low-density a-InGaZnO4 (ρ = 5.53 g/cm³), O atom (of a hydroxyl; neighbours Zn at 1.98 Å (which has 4 O), In at 2.15 Å (5 O), In at 2.49 Å (6 O); H at 1.020 Å; 1.02 Å from the defect) at interstitial H (charge +1; as a hydroxyl; nearest metals Zn at 2.3 Å, Ga at 2.5 Å, In at 2.6 Å, Zn at 2.8 Å and In at 2.9 Å) by LAK on r²SCAN geometries (remark: such values missed their lab check; a learned potential made the glass) => C_Q(¹⁷O) -3.49 MHz, asymmetry parameter of the nuclear quadrupole interaction 0.67